Calculated properties

r²SCAN+D3(BJ) predicts that cinnabar-type mercury monoxide (+4.5% biaxial strain in (11-20), no Poisson relaxation) (remark: doubtful) has an average distance from each atom to its closest neighbor of 2.024 Å, a minimum distance from Hg to its nearest neighbors of 2.023 Å and a maximum first-shell Hg–neighbour separation r_max of 2.024 Å.
r2SCAN meta-GGA predicts that GaCdCuS3 [Cm] has an average of the 4 shortest interatomic distances from the Ga site of 2.311 Å.